Calculated properties

Calculations on a (11-20)-oriented surface of kotulskite (palladium monotelluride) (10.5 Å thick) with WC yield a work function of 4.7 eV.